With DFT-LDA, we obtain for Al5Ga3N8 in Pm (58% unlike-species pairs, Pm ordering) (remark: doubtful: it includes the strain energy of another functional's geometry) a total energy with respect to the Pm configuration with 50% unlike-atom pairs of -3.204 meV/atom. Calculations on Al2GaIn3N6 in Pm (38% unlike-species pairs, Pm ordering) with DFT (PBEsol) yield a total energy with respect to the Pm configuration with 50% unlike-atom pairs of 0.458 meV/atom.